CsK3Na4Se4 (P-43m)
functional: PBEsol+D3
mean electron mass: 0.28 m_e

magnesium zirconium nitride MgZrN2 (R-3m, No. 166), (11-20) facet, 6.4 Å film
functional: DFT (PBEsol)
remark: doubtful: it includes the strain energy of another functional's geometry
surface energy: 2.6 J/m2

cubic AlP(1 1 0), 5.8 Å film
functional: DFT (PBE)
ionization energy: 5.6 eV

indium aluminum antimonide In2Al3Sb5 (R3m, No. 160), (11-20) facet, 6.7 Å film
functional: DFT (PBEsol)
ionization energy: 4.8 eV

Sn4Si3GeO16 (Pmm2, No. 25)
functional: DFT (PBE)
mean electron mass: 0.24 m_e

lanthanum titanium oxide La2Ti2O7 (Cmc2_1, No. 36), neutral fluorine interstitial (F_i), 44-atom cell
functional: PBE0
remark: doubtful
theoretical widest gap near the Fermi level: 3.162 eV
experiment: undoped La2Ti2O7 (P21): optical gap 4.0 eV

Al6P3As2Sb (C2, No. 5)
functional: DFT (PBEsol)
volume: 23 Å³/atom

Zn3SSeTe (P3m1), neutral Zn-on-Te antisite, 24-atom cell, from the pure elements
functional: DFT (PBEsol)
defect formation energy: 3.0 eV